First-principles data

r²SCAN run on Sn₂Ag₅ (space group C2/c, No. 15) finished: number of 4d electrons per silver atom in filled states = 9.8, occupied Ag 4d band centre relative to EF = -5.10 eV, number of 5s electrons per tin atom in filled states = 1.7, occupied Sn 5s band centre relative to EF = -7.31 eV, number of 5p electrons per tin atom in filled states = 3.0, occupied Sn 5p band centre relative to EF = -3.46 eV